Computed values

According to LDA, Ti_Sb in a sheet of SbBO3 (on 1 of 6 sublattice sites) (remark: doubtful: it includes the strain energy of another functional's geometry) has a substitution energy E_sub of -3.1 eV.

At the SCAN level, Ru_Ir in trigonal IrAl6Si2 (P31m, no. 157) (on 1 of 6 sublattice sites) (remark: doubtful: it includes the strain energy of another functional's geometry) shows a substitution energy E_sub of 1.1 eV.

According to HSE06, B_C in hexagonal V3AlC2 (P6_3/mmc, no. 194) (on 1 of 16 sublattice sites) has a substitution energy E_sub of 0.3 eV.

At the HSE06 level, Mg_Mn in tetragonal Y2MnPt3Si4 (P-4m2, no. 115) (on 1 of 4 sublattice sites) (remark: doubtful: it includes the strain energy of another functional's geometry) shows a substitution energy E_sub of -7.4 eV.

At the PBEsol level, C_S in trigonal La3Bi2S (P-3m1, no. 164) (on 1 of 4 sublattice sites) shows a substitution energy E_sub of 5.1 eV.

At the r2SCAN level, Ag_Ru in cubic RuFeRhGa (F-43m, no. 216) (on 1 of 8 sublattice sites) (remark: doubtful: it includes the strain energy of another functional's geometry) shows a substitution energy E_sub of 0.7 eV.

According to r2SCAN, Bi_As in tetragonal Ga3PAsSb (P-4m2, no. 115) (on 1 of 4 sublattice sites) has a substitution energy E_sub of 1.2 eV.

According to HSE06, O_N (next to 6 Ti) in triclinic Ti5Hf2C2N5 (P-1, no. 2) (on 1 of 10 sublattice sites) has a substitution energy E_sub of -1.5 eV.